Calculated properties

Q: What does r2SCAN+rVV10//rev-vdW-DF2 give for Ru(Me-amd)2(CO)2 adsorbed on Ru(0001) precovered with 15.7 Zn per nm² (1.59 nm² cell, Me-amd: N,N'-dimethylacetamidinate) (remark: the same calculation in rev-vdW-DF2 missed its lab check on clean surfaces; the clean surface was searched harder than the layer; it binds differently on the clean surface)?
A: The ΔΔE_ads vs. clean surface (positive = weaker binding) is 4.76 eV.

Task: estimate the r2SCAN+rVV10//rev-vdW-DF2 result for NH<sub>2</sub>NH on ethylbenzene-modified Mo(321) (1.2 ethylbenzene molecules nm⁻²) (1.67 nm² cell, PhEt: ethylbenzene) (remark: the same calculation in rev-vdW-DF2 missed its lab check on clean surfaces; the clean surface's cell may differ in width).
Answer: ΔΔE_ads vs. clean surface (positive = weaker binding) 0.11 eV